Calculated properties

Al₂GeO₅ in Cmcm was studied in HSE, where its calculated energy band gap equals 6.02 eV.
Neutral V_O in spinel MgGa₂O₄ (oxygen-rich environment) was studied in r²SCAN, where its defect formation energy equals 5.91 eV.
Within r²SCAN+rVV10, Sn₄Se₄Br in I4/m is found to have a volume per atom of 28.8 Å³/atom.
the (001) Dion–Jacobson RbCa₂Ta₃O₁₀ surface was studied in r²SCAN, where its valence band maximum below the vacuum level equals 4.89 eV.